Calculated properties

* SrZn₂F₆ (C2/m): r2SCAN volume 14.7 Å³ per atom
* In₆Se₅ (C2/m): PET-MAD-S 1.6 (machine-learned potential) volume 26.4 Å³ per atom
* Sc₄LiZnGa₂ (P4/mmm): PBEsol volume 18.3 Å³ per atom
* In₂Au₄SbP (I4/mmm): AM05 volume 21.2 Å³ per atom